With r2SCAN+rVV10, we obtain for AlInCu2O4 (space group P-3m1) a volume per atom of 11.6 Å³/atom. With GFN1-xTB (tight binding), we obtain for Ni2Co3Si10 (space group C2/m) (-3% uniaxial strain along [100], other dimensions held) an energy difference ΔE with respect to the unstrained lattice of 8.472 meV atom⁻¹ and an applied uniaxial stress (σ > 0 for tension) of -6.888 GPa.